Computed values

| crystal | symmetry | system | expt. | method | remark | result |
|---|---|---|---|---|---|---|
| Al2GaInSb4 | P1 | magnesium replacing indium (Mg_In), 1 out of 4 | - | LDA | doubtful: it includes the strain energy of another functional's geometry | substitution energy 0.10 eV |
| Hf4CN | Cmmm | - | - | PBE | - | Debye characteristic temperature from elastic data 370.7 K |
| SnSi5Ge5C | Cm | - | - | mBJ | - | hole conductivity effective mass (directional harmonic mean) 0.186 m0 |
| SbNbS4 | P2/m | sheet, 3 layers | - | PBE+D3(BJ) | - | work function Φ 5.58 eV |
| WSSe | P-3m1 | neutral copper interstitial defect (Cu_i), biaxial ε∥ = +1.5%, (0001) plane in the ordered lattice's basis, cell size 24 atoms, μi at pure-element values | - | LDA | doubtful: it includes the strain energy of another functional's geometry | E_form 1.54 eV |
| NiPtCu2Fe4 | Amm2 | - | - | r2SCAN | - | ΔHf -0.02 eV per atom |
| BiSbS3 | C2/m | sheet, number of layers: 2 | - | PBE+D3(BJ) | - | energy of cleavage 0.35 J m-2 |
| Si6C5Ge | P31m | neutral Si vacancy (site 3 of 3), 36-atom cell, from the pure elements | - | PET-OMAD-S (machine-learned potential) | - | E_form 2.20 eV |
| ZrHfN2 | P-6m2 | neutral antisite zirconium on the hafnium sublattice (Zr_Hf), 36-atom simulation cell, with respect to the elemental phases | - | PET-MAD-S 1.6 (machine-learned potential) | - | E_form -0.12 eV |
| CdZnAs4 | F222 | - | - | HSE06@PBE | - | calculated width of the largest electronic gap close to EF 1.006 eV; calculated gap between the highest occupied and lowest unoccupied levels 1.006 eV |
| TaSSe | P3m1 | arsenic replacing selenium (As_Se) (site 4 of 4), with 25% arsenic | - | LDA | - | DOS within ~0.4 eV of EF 0.738 states/eV per atom |
| Al4Se3S | P3m1 | cadmium replacing aluminum (Cd_Al) (site 4 of 4), 1 out of 16 | - | HSEsol | - | calculated width of the largest electronic gap close to EF 1.097 eV; calculated gap between the highest occupied and lowest unoccupied levels 0.085 eV; total spin magnetic moment of the cell 0.999 Bohr magnetons; largest local magnetic moment (spin contribution) 0.094 Bohr magnetons |
| KFe2As2 | I4/mmm | (101) surface, 3.6 Å film | - | PBEsol | - | γ_surf 1.01 J m-2 |
| gallium arsenide | - | (110) facet, 12.2-Å-thick slab | bulk GaAs (F-43m): band gap 1.42 eV (300 K, bulk) | HSE06@PBE | - | calculated band-gap energy 1.50 eV |
| WSiC2 | R3m | - | - | r2SCAN | - | DOS within ~0.2 eV of EF 0.389 states/eV per atom; Fermi-surface average of vF 3.419 10⁵ m/s |
| Ta3Hf | Cmmm | (010) facet, 7.1-Å-thick slab | - | PBEsol | - | mean NN distance 2.817 Å; vertical distance between the film's topmost and bottommost nuclei 4.987 Å; closest atom–atom distance 2.750 Å |